m-hafnium(IV) oxide, S_{O}–Lu_{Hf} pair, charge -1, on the O site with 3 Hf at 2.04 to 2.14 Å by DFT-r2SCAN -> Bader atomic charge at a single Hf site (distance to defect centre: 4.0 Å) 2.64 e
HfSiO4 (I41/amd), P on Si's site next to Y on Hf's site, charge -2 by DFT-r2SCAN -> Bader atomic charge at a single Hf site (distance to defect centre: 4.3 Å) 2.68 e, Bader atomic charge at a single O site (distance to defect centre: 4.4 Å) -1.51 e, Bader atomic charge at a single O site (distance to defect centre: 4.5 Å) -1.51 e, Bader atomic charge at a single O site (distance to defect centre: 4.6 Å) -1.45 e